Simulation summary

Within DFT-r2SCAN, a Ga atom (bonded to 4 O at 1.82 to 1.86 Å) in InGaZnO₄ in the amorphous phase (quenched sample no. 4, free of defects) (remark: such values missed their lab check; a learned potential made the glass) is found to have a ⁷¹Ga C_Q of -11.7 MHz and an asymmetry ηQ of the quadrupole coupling tensor of 0.42.